{"formula": "ZrTi₃N₄(100)", "sg": "I4/mmm", "case": "slab thickness = 6.5 Å", "xc": "PBEsol", "workfunction [eV]": 2.7}